Calculated properties

CCSD(T)//ωB97X-D3(BJ) gives dissociative electron capture by Y(OH) to form Y + OH⁻ in the gas phase (remark: not checked against measurements; an atom's spin-orbit lowering may be too small) a thermochemical threshold energy at 0 K of 3.96 eV.
ωB97M-V//ωB97X-D3(BJ) gives F-atom loss on electron ionization of gaseous PbF$_{4}$ (products: PbF$_{3}$⁺ + F + 2 e⁻) (remark: not checked against measurements) a thermochemical threshold energy at 0 K of 13.94 eV.
r2SCAN-D4//ωB97X-D3(BJ) predicts that the H-loss channel forming CBr⁻ in DEA to gaseous CHBr (remark: not checked against measurements; a ground state's spin is unsure) has a thermochemical threshold energy at 0 K of 1.79 eV.
PBE0-D3(BJ)//ωB97X-D3(BJ) gives the Fe(CO)$_{4}$⁻ + H$_{2}$O⁺ ion-pair channel of gas-phase Fe(CO)$_{4}$(OH$_{2}$) under electron impact (remark: not checked against measurements; the double hybrid and the other functionals disagree) a thermochemical threshold energy at 0 K of 10.51 eV.
CCSD(T)//ωB97X-D3(BJ) gives dissociative electron capture by Rh(O$_{2}$CH) to form Rh + O$_{2}$CH⁻ in the gas phase (remark: not checked against measurements; a ground state's spin is unsure; an atom's spin-orbit lowering may be too small) a thermochemical threshold energy at 0 K of 0.25 eV.
r2SCAN-D4//ωB97X-D3(BJ) gives the gas-phase dissociative electron attachment e⁻ + SH(OiPr) → SH + OiPr⁻ (remark: not checked against measurements) a thermochemical threshold energy at 0 K of 0.72 eV.
B2GP-PLYP-D3(BJ)//ωB97X-D3(BJ) gives the gas-phase dissociative electron attachment e⁻ + [GaI3]2 → GaI3⁻ + GaI3 (remark: not checked against measurements) a thermochemical threshold energy at 0 K of -1.07 eV.
r2SCAN-D4//ωB97X-D3(BJ) gives the gas-phase dissociative ionization e⁻ + SiMe3(Me-amd) → SiMe3⁺ + Me-amd + 2 e⁻ (Me-amd: N,N'-dimethylacetamidinato) (remark: not checked against measurements) a thermochemical threshold energy at 0 K of 10.03 eV.
r2SCAN-D4//ωB97X-D3(BJ) predicts that dissociative electron capture by Sc(SH) to form Sc + SH⁻ in the gas phase (remark: not checked against measurements; a ground state's spin is unsure) has a thermochemical threshold energy at 0 K of 1.40 eV.
PBE0-D3(BJ)//ωB97X-D3(BJ) gives the gas-phase dissociative ionization e⁻ + AsOBr3 → AsOBr2 + Br⁺ + 2 e⁻ (remark: not checked against measurements) a thermochemical threshold energy at 0 K of 13.94 eV.
PBE0-D3(BJ)//ωB97X-D3(BJ) gives the gas-phase dissociative ionization e⁻ + Ta(OMe)3 → Ta(OMe)2 + OCH3⁺ (rearranged) + 2 e⁻ (remark: not checked against measurements; a ground state's spin is unsure) a thermochemical threshold energy at 0 K of 12.07 eV.
B2GP-PLYP-D3(BJ)//ωB97X-D3(BJ) gives non-resonant production of the Ti⁺/S⁻ ion pair by electron impact on gaseous TiS (remark: not checked against measurements) a thermochemical threshold energy at 0 K of 9.33 eV.